Simulation summary

Crystal & Case & Functional & Bader charge of Li [e] & Hirshfeld moment of Li [μB] & Net spin moment [μB] & Shortest Li-S distance [Å] & Shortest Li-Mo distance [Å] \\
\hline
one Li atom on defective free-standing monolayer 1H-MoS$_{2}$ (a single V_S in the upper face) under 6% biaxial tension & as adsorbed, incident from above & r2SCAN+rVV10 & 0.91 & 0.00 & 1 & 2.45 & 3.06 \\